Computed values

formula  space group  case  theory  remark  result
amorphous In-Ga oxide (In:Ga = 1:2)  -  O atom (bonded to 2 In and 1 Ga; 2.62 Å from the defect) at interstitial H (charge -1; as H on metal; nearest metals In at 1.8 Å, In at 2.0 Å, Ga at 2.8 Å, In at 3.0 Å and In at 3.6 Å)  LAK on r²SCAN geometries  such values missed their lab check; a learned potential made the glass; usually not the lowest form at this charge; includes a lasting rearrangement of the glass  quadrupole coupling C_Q of ¹⁷O 4.10 MHz
tetragonal TiPbO3  P4mm, No. 99  Cu interstitial defect (Cu(i))  DD-RSH-CAM  a lower state may be missing; this method missed its lab check on levels  zero phonon line (hole capture at charge +1) 2.79 eV; relaxation energy (hole capture at charge +1) 1.61 eV; mean phonon energy (hole capture at charge +1) 47 meV; classical barrier to nonradiative capture (hole capture at charge +1) 0.22 eV; emission peak if radiative (hole capture at charge +1) 1.18 eV; emission width at 300 K (hole capture at charge +1) 0.76 eV
reactant complex of the gas-phase reaction Hf(CH3)2Cp2 + Si(O)(OSiH3)2 → Hf(OSi(OSiH3)2(cyclo[CHCHCHCHCH]))(CH3)2Cp  -  singlet; second reactant: a molecular model of a silanone, which is an Si=O; surface modeled: silica  ωB97M-V//ωB97X-D3(BJ)  not checked against measurements  enthalpy at 298 K relative to the separated reactants -45.6 kJ/mol
O vacancy near the interface of HfO2/SiO2 on the Si(001) substrate  -  1.3 Å into amorphous SiO2 from interface 4, the lower (001) face of Si against SiO2, site bonded to 2 Si  DFT-HSE06  one site in one model; one charge is only metastable; this method missed its lab check; includes rebonding  mass-weighted displacement ΔQ between the charge states (+2/0) 10.9 amu^½ Å
elementary step SiH3OC(CH3)(CHC(CH3)(O))* → SiH2OC(CH3)(CHC(CH3)(O))* + H* over the Ir(211) slab  -  -  optB88-vdW//rev-vdW-DF2  not checked against measurements; a lower, chelated state may have been missed; a pose with a barely broken bond is lower  reaction energy (each species adsorbed separately) -1.59 eV
yttrium-doped tetragonal ZrO2 (space group P42/nmc) with Y on 12.5% of its cation sites and compensating vacancies on 3.12% of its O sites  -  unstressed, disorder represented by a single Zr28Y4O62 quasirandom cell  r²SCAN+rVV10  not checked against measurements  Hill bulk modulus 188 GPa; Hill shear modulus 69 GPa
the reaction AlBrCl3* → AlBrCl2* + Cl* on Al-terminated γ-TiAl(110)  -  -  optB88-vdW//rev-vdW-DF2  the same calculation in rev-vdW-DF2 missed its lab check; DFT didn't follow the whole path  activation barrier from the adsorbed reactant 0.91 eV
CH2CH(ads) → CH2C(ads) + H(ads) on Si-terminated tetragonal MoSi2(112)  -  -  optB88-vdW//rev-vdW-DF2  not checked against measurements; the surface itself rearranges  reaction energy (each species adsorbed separately) -0.18 eV
short-circuited W(110)/Pca2_1-Hf0.5Zr0.5O2(001)/W(110) heterostructure  -  thickness 8 cation layers, ordered alloy, bcc-W strained to the film's in-plane lattice, single domain, abrupt interfaces, cubic fluorite as the polarization reference, top interface enriched by 1/2 N per outermost cation, polarization pointing down  HSE06 band edges on the r²SCAN+rVV10 line-up  this method missed its lab check  electron barrier (interface that the polarization points away from) 2.23 eV; electron barrier (interface that the polarization points toward) 2.34 eV; hole barrier (interface that the polarization points away from) 3.55 eV; hole barrier (interface that the polarization points toward) 3.44 eV
SiGe (F-43m) with Ga on 3.12% of the Si sites (7.3×10²⁰ cm⁻³)  -  ordered alloy, periodic array of neutral dopants, at the undoped r2SCAN lattice, no spin-orbit coupling  DFT-r2SCAN  the same calculation in HSE06 missed its lab check  optical effective mass of the holes 0.318 m_e; unscreened plasma energy 1.78 eV
gaseous Li(MeCp)  -  name: (methylcyclopentadienyl)lithium  ωB97X-D3(BJ)  -  zero-point energy 3.084 eV
surface reaction Ta(NH)I4(ads) → Ta(HI)NI3(ads) on N-terminated ε-TaN(10-11)  -  -  RPBE//rev-vdW-DF2  probably too high; only an estimate, as no saddle converged; the top lies below the separated reactants or products  activation barrier from the adsorbed reactant 1.51 eV
first transition state in the aqueous cleavage of the B-O bond of B(OH)F-OSi(OH)3 (a cluster model of borosilicate glass) by HF2⁻  -  3 further explicit waters, etchant at 1 mol/L, associative path; at this point: B-F forms  B3LYP-D4/C-PCM  -  B-O distance (bond to the leaving group) 1.385 Å; magnitude of the imaginary frequency 208 cm-1; B-F distance (forming bond) 2.073 Å; angle between the forming bond and the bond to the leaving group 98 degrees
adsorbed SiH4 on Rh(111) with preadsorbed Cl at 7.0 atoms/nm²  -  periodic surface cell of 1.01 square nanometres  rev-vdW-DF2  an adsorbed state may be short-lived; it may split as it lands  shortest bond from adsorbate Si to surface Rh 2.33 Å; shortest bond from adsorbate H to surface Rh 1.62 Å; longest Si-H bond length within the adsorbate 1.85 Å
the reaction CH4* → CH3* + H* on Si-terminated TiSi(210) (axes b < c < a)  -  -  harmonic transition-state theory on rev-vdW-DF2  this method missed its lab check on barriers  log10 of the forward rate constant in s⁻¹ (200 °C) 1.5; log10 of the forward rate constant in s⁻¹ (300 °C) 3.3; log10 of the forward rate constant in s⁻¹ (400 °C) 4.6; log10 of the backward rate constant in s⁻¹ (300 °C, per site at unit coverages) 7.7; log10 of the reaction probability per collision from the gas (300 °C) -8.9
the reaction Ti(NH2)F3* → Ti(NH)F3* + H* on N/Ti-terminated TiN(100)  -  -  optB88-vdW//rev-vdW-DF2  this method puts whole depositions too far uphill  reaction energy (each species adsorbed separately) 0.82 eV
tetragonal (P42/nmc) Hf0.5Zr0.5O2 with Lu on 6.25% of the cation sites and compensating vacancies on 1.56% of the O sites  -  clamped to the polar phase's (001) plane at -2% biaxial strain, in its own lowest orientation, one quasi-random Hf15Zr15Lu2O63 cell  r²SCAN+rVV10  -  effective coordination number of O 3.5; mean bond length of O 2.148 Å
amorphous In-Zn oxide (In:Zn = 1:2)  -  H atom (neighbours Zn at 1.71 Å (which has 4 O), Zn at 1.85 Å (3 O), In at 1.96 Å (4 O); nearest O at 2.42 and 2.52 Å) at an O vacancy holding two H (charge +1; as two H on metals; the missing O was bonded to 1 In and 3 Zn; nearest metals Zn at 1.7 Å, In at 1.9 Å, Zn at 2.2 Å, Zn at 2.7 Å and In at 3.2 Å)  DFT-r2SCAN  a learned potential made the glass; this form is never the stable one in HSE06  isotropic ¹H hyperfine coupling 380 MHz; principal ¹H hyperfine value (smallest in size) 379 MHz; principal ¹H hyperfine value (middle in size) 380 MHz; principal ¹H hyperfine value (largest in size) 382 MHz
gas-phase dissociative electron attachment e⁻ + GeH3Me → GeH2Me + H⁻  -  -  PBE0-D3(BJ)//ωB97X-D3(BJ)  not checked against measurements  thermochemical threshold energy at 0 K 2.88 eV
amorphous InGaZnO_x (In/Ga/Zn molar ratio 4/1/1)  -  O atom (bonded to 2 In, 1 Ga and 1 Zn; 2.52 Å from the defect) at an O vacancy holding one H (charge -1; as H on metal; the missing O was bonded to 2 In, 1 Ga and 1 Zn; nearest metals Zn at 1.8 Å, In at 1.8 Å, Zn at 2.5 Å, In at 2.7 Å and In at 3.5 Å)  DFT-r2SCAN  not checked against measurements; a learned potential made the glass; it may ionize in a larger cell; metals trap two of the electrons, and in HSE06 such forms are almost never as stable as charge +1; without the cell's charged background, about 0.2 eV higher per unit of positive charge; with the core hole its sign may differ  initial-state O 1s binding-energy shift (relative to its element's mean in the defect-free film) 0.62 eV; initial-state O 1s binding-energy shift (relative to the same atom without the defect) 0.10 eV
Ru  P63/mmc, No. 194  Ag diffusion via vacancies, substitutional on the Ru site, paired with V_Ru  optB86b-vdW on r²SCAN geometries  not checked against measurements  migration barrier (within the (001) plane) 2.28 eV; upper bound on the migration barrier (in all three dimensions) 2.30 eV; top of the highest hop in which the guest moves (above the lowest guest-vacancy pair) 1.40 eV; solute-vacancy binding energy (positive if they attract) 0.41 eV
ZnGaInO4  P2/m, No. 10  N-Li pair (N(O)–Li(Zn)), Ga and Zn ordered in rows, charge -1, spin 1/2, on the O site with 2 Ga and 2 Zn at a mean 2.03 Å, about Cs symmetry, nucleus: In with 6 O at 2.15 to 2.22 Å, 3.14 Å from the atom with the most spin  DFT-HSE06  -  quadrupole coupling eQVzz/h of ¹¹⁵In 152 MHz; field-gradient asymmetry η 0.84; net spin on the atom (in its Voronoi cell) -0.001 electrons; net s spin on the atom (in its PAW sphere) -0.001 electrons; net p spin on the atom (in its PAW sphere) -0.002 electrons
SiH3CH3 adsorbed on Ni/Si-terminated NiSi(111)  -  -  detailed balance with unit sticking on optB88-vdW//rev-vdW-DF2  the same calculation in rev-vdW-DF2 missed its lab check on binding energies  log10 of the desorption rate constant in s⁻¹ (200 °C) 10.7; log10 of the desorption rate constant in s⁻¹ (300 °C) 11.3; log10 of the desorption rate constant in s⁻¹ (400 °C) 11.8
clean C54-TiSi2(001)  -  C atom (bonded to 3 H and Al, and to Ti of the surface; one of 2 alike) of intact adsorbed AlMe2(OiPr), at a coverage of 0.64/nm²  r²SCAN on r²SCAN+rVV10 geometries  the thin slab distorts; the surface is metastable, as it has a lower form; a bond of the surface opens  Bader charge of C (ground state) -0.65 e; Bader charge of C (with the core hole, counting its charge) -1.34 e; adsorbate's gain of Bader electrons with the core hole (which overstates the charge transfer) 0.44; range of the initial-state C 1s shifts over the like atoms (highest less lowest) 0.24 eV
amorphous Al2O3 with 7.2 OH per nm²  -  butanal adsorbed, 1.11 nm² cell  ωB97M-V//r²SCAN+rVV10  not checked against measurements; includes a surface proton's move; one patch of a glass that a learned potential made; the slab has a lower form  molecular adsorption energy (negative if bound) -1.22 eV
Ag_6 on bare Si(100)-p(2×2) with tilted (buckled) dimers  -  prior to any reaction with the substrate  DFT-PBEsol  the same calculation in r2SCAN+rVV10 missed its lab check  energy of the heaped or upright form less the flat-lying form 0.56 eV
cubic perovskite TiSrO3  -  Mo substitutional on Sr (Mo(Sr))  r²SCAN with HSE06 band edges  less sure for a partly filled d or f shell; a charge may not be stable; the host's gap is unsure  transition level above valence band (+4/+3) 2.13 eV; transition level below conduction band (+4/+3) 1.20 eV; transition level above valence band (+3/+2) 2.23 eV; transition level below conduction band (+3/+2) 1.10 eV
gaseous CF3NO  -  name: trifluoronitrosomethane  CCSD(T)//ωB97X-D3(BJ)  -  vertical ionization energy 10.97 eV; adiabatic ionization energy 10.09 eV; adiabatic electron affinity 1.65 eV
TiN(111), with a full layer of O in the places of the next N, and H on one O in three versus methylated amorphous SiO2 (a model of SiOCH), with 2.8 Si-CH3 and 1.4 OH per nm²  -  initial uptake of bis(ethylcyclopentadienyl)ruthenium with no inhibitor, precursor at 10 Pa  transition-state theory on rev-vdW-DF2//r²SCAN+rVV10 (no better than guessing on published processes)  this method missed its lab check on sticking probabilities; first steps on ideal surfaces, not a film's selectivity; one patch of a glass that a learned potential made; the limits are for a further step that takes 1 s or no time; the slab may have a lower form; this approach missed its lab check on selectivity; uptake on SiOCH may be too high; uptake on oxidised TiN is rough  lower limit of log10 of the uptake rate on oxidised TiN over that on SiOCH (150 °C) 1.0; upper limit of log10 of the uptake rate on oxidised TiN over that on SiOCH (150 °C) 4
(210) RuSi surface  Pm-3m, No. 221  outer planes as cut: Ru/Si/Ru/Si at depths of 0.0/0.7/1.3/2.0 Å  rev-vdW-DF2  not checked against measurements  surface energy (at mid-range chemical potentials) 2.5 J/m²; surface energy (Si-poor limit) 2.4 J/m²; surface energy (Si-rich limit) 2.6 J/m²
amorphous gallium zinc oxide with an atomic Ga:Zn ratio of 2:1  -  Ga atom (bonded to 4 O; 3.53 Å from the defect) at an O vacancy holding two H (charge +2; as one H on metal and a hydroxyl; the missing O was bonded to 3 Ga; nearest metals Ga at 1.6 Å, Ga at 2.0 Å, Ga at 2.3 Å, Zn at 3.1 Å and Ga at 3.2 Å)  LAK on r²SCAN geometries  such values missed their lab check; a learned potential made the glass  quadrupole coupling C_Q of ⁷¹Ga 22.9 MHz
GaAs  F-43m, No. 216  periodically ordered alloy containing 1 P_As per 8 As lattice sites, charge-neutral Ga8As7P cell with F-43m symmetry, under [111] uniaxial tensile stress, remaining stresses zero  HSE06 on r²SCAN geometries  not checked against measurements; a rough estimate, from a coarse k-mesh; earlier instabilities weren't tested  ideal tensile strength (estimated at r2SCAN's peak strain) 13.3 GPa